Computed values

GaP, Sb substitutional on P, neutral charge state by r2SCAN + T-matrix (remark: not checked against measurements) → minimum resonant phonon-scattering frequency, sharp or broad, from the phase shifts δ(ω) 2.4 THz
H_O (one H on an O site) in amorphous In-Al-Zn oxide with In:Al:Zn = 3:1:2 by DD-PBE0 (remark: a learned potential made the glass; not checked against measurements; in r2SCAN it would probably ionise first at some sites) → standard deviation of the easiest single hop's barrier height over sites, for H hopping from metal to metal in charge state +1 0.58 eV, σ_sites of the minimum single-hop barrier for H moving from a metal to a hydroxyl, q = +1 0.41 eV
interstitial H atom close to the interface of HfO2/SiO2 with Si0.75Ge0.25(001) pseudomorphically strained to Si, 0.6 Å into the amorphous SiO2 from interface 4, the lower (001) face of Si0.75Ge0.25 against SiO2, bonded to 2 Si at charge +1, bonded to 1 Si at charge -1 by r2SCAN (remark: one site in one model; its depth differs with its charge; the same calculation in HSE06 missed its lab check) → +1/0 CTL relative to the Si0.75Ge0.25 VBM 0.05 eV
AlP (F-43m) with Te on 6.25% of the P sites (1.5×10²¹ cm⁻³), periodic array of neutral dopants, at the undoped r2SCAN lattice, no spin-orbit coupling by HSE06 on r2SCAN geometries (remark: this method missed its lab check) → calculated Δ(EC − EV) on doping for the host-like band edges -0.083 eV
HfN (Fm-3m), free-standing 0.76 nm diameter [100] nanowire, 18 atoms per repeat, as Hf9N9 by r2SCAN (remark: this method missed its lab check on elements' work functions) → work function Φ 2.56 eV
amorphous oxide of In and Zn in the atomic ratio 2:1, O atom (bonded to 3 In; 2.44 Å from the defect) at an O vacancy holding one H (charge -1; as H on metal; the missing O was bonded to 2 In and 2 Zn; nearest metals Zn at 1.8 Å, In at 1.8 Å, Zn at 2.3 Å, In at 2.3 Å and Zn at 3.3 Å) by r2SCAN (remark: not checked against measurements; a learned potential made the glass; the structure isn't a minimum in HSE06; it may ionize in a larger cell; metals trap two of the electrons, and in HSE06 such forms are almost never as stable as charge +1; without the cell's charged background, about 0.2 eV higher per unit of positive charge; with the core hole its sign may differ) → initial-state O 1s core-level binding energy shift relative to the O average in the defect-free film -0.17 eV, O 1s BE shift (initial state only, same atom, defective minus pristine) -0.07 eV
AlN, S substitutional on N paired with a Sc substitutional on Al, charge 0, spin 1/2, about Cs symmetry, nucleus: Al with 4 N at 1.85 to 1.95 Å, 2.81 Å from the atom with the most spin by DD-PBE0 on HSE06 geometries (remark: rough, as it's sensitive to the k-mesh; the isotropic part lacks core polarization) → ²⁷Al isotropic hyperfine coupling constant 6.95 MHz, ²⁷Al dipolar hyperfine coupling b (A∥ = a_iso + 2b) 0.59 MHz
alpha-quartz O2Si (P3221), B substitutional on Si paired with Cu in an interstitial position, total spin moment of 1 μB in the -1 charge state and 0 μB in the -2 charge state, with a metastable structure in the -2 charge state by r2SCAN + one-dimensional multiphonon theory with HSE06 coupling (remark: one charge is never the lowest (negative U); the repulsion is overstated; such values missed their lab check badly, and real capture can be far faster) → direct multiphonon electron capture cross-section at room temperature, charge state -1 1e-18 cm²
monoclinic HfO2, Ba substitutional on Hf paired with a missing O atom, charge-state-specific ground-state geometry by r2SCAN (remark: the supercell may bias an open shell's anisotropy; not checked against measurements) → dΔE_f/dε for (001) in-plane biaxial strain (positive in tension), q = -1, εF = 0 at the VBM -265 meV/%, strain derivative of the defect formation energy under uniaxial tension along [100], charge state -1, Fermi level at the VBM -74 meV/%
CuAl2 (I4/mcm), C16 structure, in tension along [110], other stresses relaxed by PBEsol → true tensile stress at 1% strain 1.67 GPa, true tensile stress at 2.5% strain 3.98 GPa
gaseous InMe(hfac), name: (hexafluoroacetylacetonato)(methyl)indium by binary-encounter-Bethe (BEB) theory on Hartree-Fock orbitals with an ωB97M-V threshold (remark: this method missed its lab check) → maximum total ionisation cross section by electron impact 21.3 Å²
HfSi2 (Cmcm), C49 structure, axes c < a < b, in tension along [100], other stresses relaxed by r2SCAN (remark: past the first instability in r2SCAN) → true tensile stress at 12.5% strain 19.6 GPa, true tensile stress at 15% strain 21.8 GPa, true tensile stress at 17.5% strain 23.3 GPa, true tensile stress at 20% strain 24.3 GPa, true tensile stress at 22.5% strain 24.5 GPa, true tensile stress at 23.8% strain 24.1 GPa
amorphous In-Ga-Zn oxide (In:Ga:Zn = 1:3:2), Ga atom (bonded to 5 O; 3.94 Å from the defect) at an O vacancy (charge +2; the missing O was bonded to 1 In and 2 Ga; nearest metals In at 2.2 Å, Ga at 2.4 Å, Ga at 2.8 Å, Ga at 2.9 Å and Zn at 3.0 Å) by LAK on r2SCAN geometries (remark: such values missed their lab check; a learned potential made the glass) → gallium-71 quadrupolar coupling C_Q -16.8 MHz
molecular O2 at an interstitial site in a-Ga-Zn-O (Ga:Zn atomic ratio 5:1), averaged over sites adjacent to voids, EF at the CBM, relative to O2 gas by HISS (remark: a learned potential made the glass; not checked against measurements, and a related check on crystals missed; without dispersion) → formation energy in charge state 0 1.08 eV, formation energy in charge state -1 -0.49 eV, formation energy in charge state -2 -1.76 eV
amorphous oxide of In and Zn in the atomic ratio 1:3, O atom (bonded to 2 In and 1 Zn; 2.64 Å from the defect) at an O vacancy holding two H (charge 0; as two H on metals; the missing O was bonded to 3 In and 1 Zn; nearest metals In at 1.7 Å, Zn at 2.3 Å, In at 2.4 Å, In at 2.7 Å and In at 3.6 Å) by HSE06 on r2SCAN geometries (remark: such values missed their lab check; a learned potential made the glass) → nuclear quadrupole coupling constant C_Q of ¹⁷O -3.04 MHz
GaSb (F-43m) with Be replacing 3.12% of the Ga atoms (5.5×10²⁰ cm⁻³), ordered neutral dopants, r2SCAN+rVV10 lattice parameters of the pristine host, spin-orbit coupling neglected by r2SCAN (remark: the same calculation in HSE06 missed its lab check) → shift of the absorption onset to higher energy on adding as many holes to the rigid bands of the undoped host 0.487 eV, optical effective mass of the undoped host at the same hole concentration in the rigid-band approximation 0.320 m0, ħω_p (unscreened, undoped host in the RBA, equal hole density) 1.54 eV
an O vacancy near the interface of orthorhombic HfO2(100) on amorphous SiO2, 4.4 Å into the amorphous SiO2 from interface 1, at a site bonded to 2 Si by r2SCAN (remark: one site in one model; shallow levels aren't counted) → favored charge state at EF = EV of orthorhombic HfO2 2 e, favoured charge state with the Fermi level at the conduction band edge of orthorhombic HfO2 0.00 e
amorphous indium gallium zinc oxide with an atomic ratio of In:Ga:Zn = 2:1:2, O atom (bonded to 2 In and 1 Zn; to 3 In and 1 Zn without the defect; 2.66 Å from the defect) at an O vacancy (charge +2; the missing O was bonded to 1 In, 1 Ga and 2 Zn; nearest metals Ga at 2.1 Å, Zn at 2.4 Å, In at 2.6 Å, Zn at 2.8 Å and In at 3.1 Å) by LAK on r2SCAN geometries (remark: such values missed their lab check; a learned potential made the glass; includes a lasting rearrangement of the glass) → nuclear quadrupole coupling constant C_Q of ¹⁷O 3.89 MHz
OZn, Mn substitutional on Zn, neutral charge state, spin moment 5 μB, orientationally averaged by HSE06 (partly with r2SCAN force constants) + T-matrix and Boltzmann transport (remark: the same calculation in r2SCAN missed its lab check; leaves out scattering by the defect's spin or reorientation) → defect concentration nd that lowers κL by 10% at room temperature 4e+20 cm⁻³
Re_2 cluster on Si(100)-(2×1) with H on both dimer atoms, one apiece, lowest-energy configuration found, surface reaction allowed by rev-vdW-DF2 (remark: the same calculation in r2SCAN+rVV10 missed its lab check; an atom lies within the surface; includes the cost of raising sunken adatoms to the surface; it reacts with the surface, and a lower structure may well be missing) → Eb = [n E_adatom/slab − E_cluster/slab − (n − 1) E_slab]/n 0.59 eV
near-interface Ge dangling-bond defect backed by one Ge and two Si at SiO2 on relaxed Si0.25Ge0.75(001), 0.9 Å into the Si0.25Ge0.75 from interface 1, total charge 0, reaction: Ge-H + H′2 → Ge-H′ + HH′ by r2SCAN+rVV10 (remark: one path at one site in one model; the same calculation in HSE06 missed its lab check) → activation energy of the forward reaction 2.98 eV
Ge(110) surface with all other sites capped by H, band of the Ge-H stretch of GeH bonded to three Ge (one mode per cell) beside the reacting site before the step SiH3CH3(g) → SiH2CH3* + H* (at two bonded surface atoms (bare Ge and bare Ge)), in-plane cell area of 1.4 nm² by PBEsol (remark: not checked against measurements) → surface-normal component of the infrared intensity per cell 14 km/mol
rutile O2Ti (P42/mnm), Cr substitutional on Ti, q = +1, S = 1/2, approximately C1 symmetry by r2SCAN on HSE06 geometries → spin population summed over all Cr atoms 1.10 electrons, spin population summed over all O atoms -0.15 electrons, spin population summed over all Ti atoms 0.06 electrons
a bilayer of ZrSSe (S-Zr-Se from the bottom) on SnSe2 in AbC CaB stacking, sites lettered from the bottom, anions in capitals, strained to a common lattice by optB86b-vdW (remark: not checked against measurements) → ΔV (top vacuum − bottom vacuum) -186.5 mV